Simulation summary

According to PET-OMat-S (machine-learned potential), Mg4 Ni1 Pt2 Rh1 Sb4 (space group No. 23) has a G$_{VRH}$ of 21.19 GPa, a modulus of elasticity (Hill average) of 58.17 GPa, a ν (Hill average) of 0.373, a longitudinal acoustic velocity (polycrystalline average) of 3.658 km/s, a polycrystalline transverse sound velocity of 1.647 km/s and a Debye temperature from elastic constants of 203.3 K.
According to r²SCAN, Tl2Te (space group P-3m1) has a G$_{VRH}$ of 9.48 GPa, a modulus of elasticity (Hill average) of 24.01 GPa, an elastic constant C$_{11}$ of 37.75 GPa, an elastic constant C$_{12}$ of 12.09 GPa and an elastic constant C$_{13}$ of 13.23 GPa.
At the PET-OMAD-S (machine-learned potential) level, InAl5As4Bi2 (space group P3m1) shows a G$_{VRH}$ of 22.36 GPa, a modulus of elasticity (Hill average) of 58.93 GPa, an elastic constant C$_{11}$ of 80.97 GPa, an elastic constant C$_{12}$ of 40.62 GPa, an elastic constant C$_{13}$ of 34.42 GPa and an elastic constant C$_{33}$ of 107.1 GPa.
At the MACE-MPA-0 (machine-learned potential) level, Sc2AsTe (space group P63/mmc) shows a G$_{VRH}$ of 49.05 GPa, a modulus of elasticity (Hill average) of 119.5 GPa, an elastic constant C$_{11}$ of 124.5 GPa, an elastic constant C$_{12}$ of 34.05 GPa, an elastic constant C$_{13}$ of 47.50 GPa and an elastic constant C$_{33}$ of 131.1 GPa.
At the SevenNet-0 (machine-learned potential) level, As2 Be4 Na1 P1 (space group No. 12) shows a G$_{VRH}$ of 23.64 GPa, a modulus of elasticity (Hill average) of 62.12 GPa, a ν (Hill average) of 0.314, a longitudinal acoustic velocity (polycrystalline average) of 5.155 km/s, a polycrystalline transverse sound velocity of 2.684 km/s and a Debye temperature from elastic constants of 361.2 K.
According to GGA-PBEsol, Al3 Ga1 N4 (space group No. 160) has a G$_{VRH}$ of 115.4 GPa, a modulus of elasticity (Hill average) of 290.1 GPa, an elastic constant C$_{11}$ of 392.9 GPa, an elastic constant C$_{12}$ of 120.2 GPa and an elastic constant C$_{13}$ of 83.65 GPa.
According to PET-OMat-S (machine-learned potential), Ca1 Mg1 Rh2 Si2 (space group No. 164) has a G$_{VRH}$ of 49.26 GPa, a modulus of elasticity (Hill average) of 123.8 GPa, an elastic constant C$_{11}$ of 199.7 GPa, an elastic constant C$_{12}$ of 68.83 GPa, an elastic constant C$_{13}$ of 38.06 GPa and an elastic constant C$_{33}$ of 113.2 GPa.
According to MACE-MPA-0 (machine-learned potential), H4 Sr1 Ti1 (space group No. 166) has a G$_{VRH}$ of 33.04 GPa, a modulus of elasticity (Hill average) of 83.27 GPa, an elastic constant C$_{11}$ of 95.09 GPa, an elastic constant C$_{12}$ of 34.78 GPa, an elastic constant C$_{13}$ of 32.79 GPa and an elastic constant C$_{33}$ of 135.1 GPa.
At the SevenNet-l3i5 (machine-learned potential) level, Ag1 Al1 Ba1 Ga2 (space group No. 44) shows a G$_{VRH}$ of 13.39 GPa, a modulus of elasticity (Hill average) of 36.89 GPa, a ν (Hill average) of 0.378, a longitudinal acoustic velocity (polycrystalline average) of 3.416 km/s, a polycrystalline transverse sound velocity of 1.515 km/s and a Debye temperature from elastic constants of 177.9 K.
At the PET-OMAD-S (machine-learned potential) level, Pb1 S1 Se1 Zn1 (space group No. 10) shows a G$_{VRH}$ of 25.82 GPa, a modulus of elasticity (Hill average) of 67.63 GPa, a ν (Hill average) of 0.309, a longitudinal acoustic velocity (polycrystalline average) of 3.641 km/s, a polycrystalline transverse sound velocity of 1.913 km/s and a Debye temperature from elastic constants of 225.4 K.
According to SevenNet-l3i5 (machine-learned potential), Ba1 Ca1 Mo2 O8 (space group No. 82) has a G$_{VRH}$ of 21.48 GPa, a modulus of elasticity (Hill average) of 57.73 GPa, an elastic constant C$_{11}$ of 99.34 GPa, an elastic constant C$_{12}$ of 48.95 GPa, an elastic constant C$_{13}$ of 44.10 GPa and an elastic constant C$_{33}$ of 83.53 GPa.
According to GFN1-xTB (tight binding), Al4 As3 P1 (space group No. 38) has a G$_{VRH}$ of 30.39 GPa, a modulus of elasticity (Hill average) of 79.41 GPa, a ν (Hill average) of 0.307, a H$_V$ (empirical estimate) of 4.588 GPa, a longitudinal acoustic velocity (polycrystalline average) of 5.576 km/s and a polycrystalline transverse sound velocity of 2.944 km/s.
At the MACE-MPA-0 (machine-learned potential) level, Co4 Cr1 (space group No. 87) shows a G$_{VRH}$ of 120.7 GPa, a modulus of elasticity (Hill average) of 305.4 GPa, an elastic constant C$_{11}$ of 348.6 GPa, an elastic constant C$_{12}$ of 128.5 GPa, an elastic constant C$_{13}$ of 168.5 GPa and an elastic constant C$_{33}$ of 322.7 GPa.
According to GGA-PBEsol, Li2 Lu2 Pd2 Si1 Sn1 (space group No. 160) (in the unit cell of Li$_2$Lu$_2$Pd$_2$SiGe) has a G$_{VRH}$ of 61.62 GPa, a modulus of elasticity (Hill average) of 159.7 GPa, an elastic constant C$_{11}$ of 229.4 GPa, an elastic constant C$_{12}$ of 89.53 GPa and an elastic constant C$_{13}$ of 70.01 GPa.
According to MACE-MPA-0 (machine-learned potential), Ag2 Bi2 Ca2 S3 Se3 (space group No. 6) has a G$_{VRH}$ of 16.89 GPa, a modulus of elasticity (Hill average) of 44.43 GPa, a ν (Hill average) of 0.315, a longitudinal acoustic velocity (polycrystalline average) of 3.382 km/s, a polycrystalline transverse sound velocity of 1.756 km/s and a Debye temperature from elastic constants of 196.4 K.
According to MACE-MPA-0 (machine-learned potential), Cd5 Se1 Te4 (space group No. 82) has a G$_{VRH}$ of 12.49 GPa, a modulus of elasticity (Hill average) of 33.43 GPa, an elastic constant C$_{11}$ of 47.77 GPa, an elastic constant C$_{12}$ of 25.57 GPa, an elastic constant C$_{13}$ of 29.79 GPa and an elastic constant C$_{33}$ of 43.45 GPa.